monoclinic HfO2(010) sandwiched between TiN(001) electrodes, Al on Hf's site (3.3 Å into the monoclinic HfO2(010) from the electrode's outer plane; nearest its centre are Al at 0.0 Å, O at 1.8 Å and O at 1.8 Å) in a stack / PBEsol on r²SCAN geometries (remark: atoms' shifts narrowly missed their lab check; one small model of the interface; the stack has a lower, rebuilt form) / defect-induced initial-state Hf 4f core-level shift for one atom 3.0 Å from the defect center: -0.02 eV / defect-induced initial-state Hf 4f core-level shift for one atom 3.3 Å from the defect center: -0.06 eV / defect-induced initial-state Hf 4f core-level shift for one atom 3.4 Å from the defect center: -0.12 eV / defect-induced initial-state O 1s core-level shift for one atom 3.4 Å from the defect center: -0.31 eV / defect-induced initial-state N 1s core-level shift for one atom 3.5 Å from the defect center: -0.20 eV / defect-induced initial-state Ti 2p core-level shift for one atom 3.5 Å from the defect center: 0.09 eV
monoclinic HfO2, Tc atom occupying a Hf lattice site, charge +2, spin 1/2, about C1 symmetry, nucleus: Hf with 7 O at 2.02 to 2.27 Å, 3.32 Å from the atom with the most spin / r²SCAN on HSE06 geometries / Voronoi spin population of the atom: 0.001 electrons
Ti (P63/mmc), free-standing 0.87 nm diameter [2-1-10] nanowire, 10 atoms per repeat, 300 K, current along the wire / RPBE on rescaled r²SCAN geometries (remark: not checked against measurements; functionals differ widely on its moments) / Sharvin conductance: 6.50 G₀ / G_ballistic/A: 0.836 ×10¹⁵ S/m² / ballistic conductance per area normalized to the bulk value: 1.35 / relative conductivity σ/σ_bulk (constant-τ approximation, same τ for both): 0.999 / fraction of the ballistic conductance carried by the more conductive spin channel: 50 %
reaction Ir(MeCp)(chd)* → Ir(chd)* + (MeCp)* on Ir(211) precovered with 7.7 O per nm², 1.82 nm² cell, chd: 1,3-cyclohexadiene / r²SCAN+rVV10//rev-vdW-DF2 (remark: the same calculation in rev-vdW-DF2 missed its lab check on clean surfaces' barriers; the top lies below the separated reactants or products) / transition-state energy relative to the gas-phase reactant: -3.02 eV
reaction AlCl* → Al* + Cl* on Al/Rh-terminated RhAl(110) precovered with 8.9 O per nm², supercell area of 1.01 nm² / RPBE//rev-vdW-DF2 (remark: the surface itself rearranges; the saddle has no imaginary mode on a rigid slab; the layer rearranges into a higher form than its reference, and a lower one may exist; may include a further rebuilding of the surface) / transition-state energy relative to the separately adsorbed products: 1.14 eV
PtAl2 (Fm-3m), Cd migration by the vacancy mechanism, on Al's site, paired with a vacancy of Al, rich limits set by the pure elements or spontaneous vacancies, ignoring other compounds / RPBE on r²SCAN geometries (remark: the same calculation in r2SCAN missed its lab check; diffusion in real samples may be far faster) / activation energy of diffusion with equilibrium vacancies, Pt-rich: 1.51 eV / activation energy of diffusion with equilibrium vacancies, Al-rich: 2.83 eV
bulk crystalline Pb(C4H10NS)2, C4H10NS written in SMILES as CN(C)CC[S-], molecular solid, space group P212121, 4 formula units in the primitive cell / r²SCAN+rVV10//rev-vdW-DF2 (remark: the same calculation in rev-vdW-DF2 missed its lab check on differences between like compounds) / electronic sublimation energy (no vibrational corrections): 133.3 kJ/mol / subl. enthalpy (298 K): 129.6 kJ/mol
non-crystalline InGaZnO4, O atom (bonded to 2 In, 1 Ga and 1 Zn; 2.77 Å from the defect) at an O vacancy with one H 2.2 Å away (charge -1; as H on metal; the missing O was bonded to 1 In, 1 Ga and 1 Zn; the metals nearest to the vacant site are In at 1.6 Å, Ga at 1.7 Å, Zn at 2.5 Å, Zn at 2.7 Å and Ga at 3.7 Å) / r2SCAN (remark: not checked against measurements; a learned potential made the glass; metals trap two of the electrons, and in HSE06 such forms are almost never as stable as charge +1; without the cell's charged background, about 0.2 eV higher per unit of positive charge; with the core hole its sign may differ) / initial-state O 1s core-level binding energy shift relative to the O average in the defect-free film: 0.07 eV / defect-induced initial-state shift in the O 1s binding energy of the same atom: -0.31 eV
amorphous In-Ga-Zn oxide (In:Ga:Zn = 3:1:1), In atom (bonded to 6 O; 3.16 Å from the defect) at interstitial H (charge +1; as a hydroxyl; nearest metals Ga at 2.4 Å, In at 2.6 Å, Ga at 2.6 Å, In at 2.9 Å and In at 2.9 Å) / HSE06 on r²SCAN geometries (remark: such values missed their lab check, which had only other elements; a learned potential made the glass) / C_Q(¹¹⁵In): 171 MHz
W(110)-(2×1)-O surface, 0.5 ML O in threefold hollows, band of the Hf-Cl stretch of Cl bonded to Hf (one mode per cell) at the reacting site after the step HfCl4 → HfCl3* + Cl*, 1.1 nm² surface cell / rev-vdW-DF2 (remark: not checked against measurements; the product may have lower forms) / IR band intensity per simulation cell (electric field along the surface normal): 42 km/mol
alpha-Al2O3, Ga atom occupying an Al lattice site next to a Mg atom occupying an Al lattice site, charge 0, spin 1/2, about C1 symmetry, nucleus: O with 2 Al at 1.84 to 1.95 Å and 1 Mg at 2.02 Å, with the most spin / r²SCAN on HSE06 geometries (remark: in a test radical the isotropic part was over 25% off the all-electron value) / ¹⁷O Fermi contact term: -76.0 MHz / electron–nuclear dipolar coupling constant T for ¹⁷O (A∥ = A_iso + 2T): -94.7 MHz
HfZrO4 (Pc), C on O's site next to Sc on Hf's site, polar orthorhombic phase, Hf and Zr in alternate (001) planes, charge 0, spin 1/2, on the O site with 2 Hf and 1 Zr at a mean 2.11 Å, about C1 symmetry, nucleus: C with 1 O at 1.39 Å, 1 Hf at 2.23 Å, 1 Sc at 2.26 Å and 2 Zr at 2.36 to 2.60 Å, part of the defect and with the most spin / r²SCAN on HSE06 geometries (remark: this charge is never the stable one; in a test radical the isotropic part was over 25% off the all-electron value) / ¹³C Fermi contact term a: 90.7 MHz / anisotropic ¹³C HFC A_aniso (A∥ = A_iso + 2A_aniso): 60.6 MHz
OH* on CO-precovered Mo(110), 10.7 CO nm⁻², supercell area of 1.12 nm² / rev-vdW-DF2 (remark: this method missed its lab check on clean surfaces) / formation energy ΔEf with respect to gaseous H2O and H2: -0.91 eV / coverage-induced change in adsorption energy from the clean surface (positive if weaker): 0.51 eV
InP (F-43m), Sb on P's site at the In core of the 90° Shockley partial, Burgers vector 1/6⟨112⟩, line along ⟨110⟩, glide plane (111), core structure: glide set, with the double-period reconstruction, one defect per 16.7 Å of line / HSE06 on r²SCAN geometries (remark: not checked against measurements; includes the potential of a charged line, which depends on the cell) / charge transition level ε(+2/0) at the dislocation core, relative to the bulk VBM: 0.91 eV
the gas-phase dissociative electron attachment e⁻ + MoCpF2 → MoF2⁻ + Cp / CCSD(T)//ωB97X-D3(BJ) (remark: not checked against measurements; a ground state's spin is unsure) / thermodynamic threshold energy at 0 K: 2.24 eV
hydrogenated amorphous silicon carbide (SiC:H) with 42% H (modelled as Si40C44H60), reaction Si-C + CH3OH → Si-OCH3 + H-C of one molecule with one Si-C bond, at one 1.91 Å bond picked for a low transition state, with the attacked Si bonded to 1 H and 3 C, and the leaving C to 1 H and 3 Si at angles of 101°, 103° and 131° to the bond / r²SCAN+rVV10 (remark: barely checked against measurements; the glass is a bond-switching model; probably about 0.2 eV too low, to judge by coupled cluster on molecules) / transition-state energy relative to the gas-phase molecule and pristine glass: 1.31 eV / transition-state energy above the molecule's lowest state beside the bond: 1.08 eV
cubic Cu (Fm-3m), substitutional-interstitial Ni-B pair (Ni on the Cu site), supercell of 108 sites, pair distance 4.03 Å, 1 shared host neighbour, B with 6 neighbouring Cu / RPBE on rescaled r²SCAN geometries (remark: not checked against measurements; the lone B has another site of nearly the same energy; may not be converged with the k-mesh) / pair binding energy (positive when binding is favorable): 0.000 eV
α-cristobalite SiO2(101) with 4.9 single silanols per nm², reaction O-ZrI3* + NH3 → O-ZrI2(NH2)* + HI (co-reactant's ligand exchange; following O-H* + ZrI4 → O-ZrI3* + HI; the grafted Zr is bonded to one O and one OH of the surface), 1.63 nm² cell / r²SCAN+rVV10 / vacuum-referenced highest occupied level of the unreacted slab: -6.88 eV / E_LUMO of the slab vs. vacuum (before the step): -3.87 eV / outward dipole change Δμ per cell (TS − initial surface): 0.01 e Å
perovskite CaTiO3 with 1 Ca replaced by Bi and 1 Ti by Sc in a supercell of 8 formula units, one SQS supercell relaxed to zero stress, P1 symmetry, apc ≤ bpc ≤ cpc, monodomain, fixed-strain response at T = 0 K / LDA (remark: the same calculation in r2SCAN+rVV10 missed its lab check; the perovskite cell's tilts and polarity may come from its cation order; functionals disagree on how polar it is; seems to include a switch that may be irreversible; the cell is polar, so this may be a frozen ferroelectric's response; r2SCAN+rVV10 overestimates undoped CaTiO3's permittivity) / c-axis large-signal dielectric constant κ for a ±1 MV/cm field swing: 139 / induced polarization P_ind at E = 1 MV/cm (along c, stiffer polarity): 9.08 μC/cm2 / capacitive energy density on charging to 1 MV/cm along +c or −c, whichever is dielectrically stiffer: 4.22 J/cm³ / P(1 MV/cm) − P(0) along c in the softer sense: 15.37 μC/cm2 / energy storage density at 1 MV/cm in the softer direction along the c axis: 5.19 J/cm³
cubic CoSi (P2_13), self-supporting film (orientation (100), thickness 1.75 nm), 32-atomic-layer slab, both surfaces Co/Si-terminated and cut 0.87 Å above the next Co/Si layer, ordered O adlayer on the top surface at 5.2 atoms/nm² / RPBE on rescaled r²SCAN geometries (remark: this method missed its lab check on elements' work functions) / average work function of the top and bottom surfaces: 4.76 eV
Pca2_1 ZrO2 (011) slab in vacuum (6 cation layers), P ∥ c, 3 H2O(ads) per face and 1 H⁺ transferred (+ face → − face) per 38 Å² cell / r²SCAN+rVV10 (remark: not checked against measurements; some molecules are loosely bound and turn easily; sensitive to the arrangement of H) / vacuum-level shift on going from the negatively to the positively polarised face: -0.77 eV
amorphous Ga-Zn oxide (Ga:Zn = 5:1), H atom (neighbours Ga at 1.68 Å (which has 4 O), Zn at 1.76 Å (4 O); nearest O at 2.43 and 2.51 Å) at an O vacancy with one H 2.3 Å away (charge 0; as H on metal; the missing O was bonded to 3 Ga; the metals nearest to the vacant site are Ga at 1.8 Å, Ga at 2.0 Å, Ga at 2.2 Å, Ga at 3.1 Å and Zn at 3.4 Å) / r2SCAN (remark: a learned potential made the glass; this form is never the stable one in HSE06) / l = 0 component of the spin population in the atom's PAW augmentation sphere: 0.013 electrons
SiO2 on polar GaN surfaces, Si atom (bonded to 4 O at 1.61 to 1.63 Å; 2.9 Å from the defect's centre; 5.3 Å into the amorphous SiO2 from the interface at the N face (000-1) of GaN) at an O vacancy (charge +2; 2.7 Å into the amorphous SiO2 from the interface at the N face (000-1) of GaN) in a stack / PBEsol ΔSCF on HSE06 geometries (remark: atoms' shifts narrowly missed their lab check; one small model of the interface; the frozen core made Si's shifts 12% too large in test molecules) / Si 2p BE shift vs. the same atom without the defect: 0.69 eV / initial-state contribution to the Si 2p core-level shift relative to the same atom without the defect: 0.61 eV / final-state component of the Si 2p CLS vs. the same atom in the defect-free cell: 0.08 eV
amorphous In-Ga-Zn oxide (In:Ga:Zn = 1:3:2), In atom (neighbours O at 2.09, 2.12, 2.14 and 2.22 Å; H at 1.79 Å; nearest metal Zn at 3.03 Å; 1.79 Å from the defect) at an O vacancy with one H 2.5 Å away (charge -1; as H on metal; the missing O was bonded to 2 In, 1 Ga and 1 Zn; the metals nearest to the vacant site are In at 1.8 Å, In at 1.9 Å, Ga at 2.3 Å, Zn at 2.5 Å and Zn at 3.7 Å) / r²SCAN ΔSCF (remark: not checked against measurements; a learned potential made the glass; metals trap two of the electrons, and in HSE06 such forms are almost never as stable as charge +1; without the cell's charged background, about 0.2 eV higher per unit of positive charge) / In 3d binding energy relative to the average for indium in the defect-free film: -0.27 eV